r2SCAN meta-GGA gives Rb2Co3O4 (rubidium cobalt oxide) (space group C2/c) a highest spin magnetic moment among all atomic sites of 2.540 μB.